With finite-field PBEsol, we obtain for those unreacted Si-H bonds that were held in place (6 per cell) around the step Si-H* + HfCp(NMe2)3 → Si-Hf(C5H5)(NMe2)2* + HNMe2 on H/Si(100)-(2×1) at 1 ML coverage (one H on each dimerized Si) (cell covering 1.2 square nanometres) (remark: not checked against measurements; the product may have lower forms; each bond is taken as a local mode) a combined infrared band strength of their stretches following the step, for polarisation normal to the surface of 62 km/mol.

Calculations on the ligand transfer F* + AlCl(CH3)2 → CH3* + AlFCl(CH3), which hands CH3 to a top Zn atom (originally bonded to 5 F; already with 1 CH3 in place of as many F) on (110)-oriented ZnF2 surface (simulation cell with a 1.65 nm² cross-section parallel to the surface) with ωB97M-V//r²SCAN+rVV10 (remark: r2SCAN+rVV10 missed its lab check on barriers; a higher saddle may lie on the way; a lower path may exist; other bonds change too; the barrier may be largely the molecule's release from another site; the ligand ends on another atom) yield an overall energy barrier, desorption included (largest energy rise from any state to any later state) of 2.19 eV.

With r²SCAN+rVV10, we obtain for the reaction F(g) → F(surface) on rhodium (100) surface, bare before adsorption, with 27.9 × 10¹⁴ F atoms/cm² adsorbed (simulation cell with a 1.15 nm² cross-section parallel to the surface) (remark: this method missed its lab check; a rebuilt layer, which a real surface needn't reach; its electronic state is in doubt; r2SCAN+rVV10's magnetism here may be an artefact) an integral reaction energy at this coverage, averaged from zero coverage of -3.32 eV.

Calculations on a technetium substitutional on zirconium (Tc_Zr) in monoclinic ZrO2 (charge 0, spin 3/2, about C1 symmetry, nucleus: Zr with 7 O at 2.05 to 2.26 Å, 3.19 Å from the atom with the most spin) with PBEsol on HSE06 geometries (remark: hardly checked against measurements for such a metal; the isotropic part is numerically unsure by about 3 MHz; the isotropic part lacks core polarization) yield an isotropic hyperfine parameter a for zirconium-91 of -7.86 MHz.

With r²SCAN+rVV10//rev-vdW-DF2, we obtain for SiI2N(CH3)2(ads) → SiIN(CH3)2(ads) + I(ads) on Ti5Si3(0001) with mixed Si/Ti termination (remark: the same calculation in rev-vdW-DF2 missed its lab check; run without spin, with rev-vdW-DF2's change with spin added; the program warned about an electronic state) an intrinsic activation energy of the surface step, from the adsorbed reactant of 0.82 eV.

With rev-vdW-DF2, we obtain for the band of the skeletal bend at C bonded to O and Ru (mixed with the skeletal bend at Ru bonded to seven C and O; the 3rd highest in wavenumber of 3 such; one mode per cell) at the reacting site after the step O-H* + RuCpEt(CO)2 → O-Ru(C5H5)(CO)2* + C2H6 on (101) surface of α-cristobalite SiO2 with 4.9 Q³ silanols/nm² (cell covering 1.6 square nanometres) (remark: such values missed their lab check in r2SCAN+rVV10; the product may have lower forms) a harmonic frequency ω of 435 cm⁻¹.

With PBEsol on HSE06 geometries, we obtain for the nitrogen-gallium pair (N_O–Ga_In) in c-In2O3 (0 charge state, spin-1/2, at the In site with 6 O neighbors at an average distance of 2.19 Å, near-C1 symmetry) a N↑ − N↓ summed over all Ga atoms of -0.01 electrons, a N↑ − N↓ summed over all In atoms of 0.01 electrons, a N↑ − N↓ summed over all N atoms of 0.74 electrons and a N↑ − N↓ summed over all O atoms of 0.26 electrons.

Calculations on the F-43m phase of AlSb with Zn-for-Al substitution at 6.25% of the Al positions (doping level 1.1×10²¹ cm⁻³) (ordered neutral dopants, r2SCAN+rVV10 lattice parameters of the pristine host, spin-orbit coupling neglected) with r²SCAN (remark: not checked against measurements) yield a depth of the Fermi level below the VBM of 0.256 eV and an energy difference between the conduction band edge and the Fermi level (E_c − E_F) of 1.679 eV.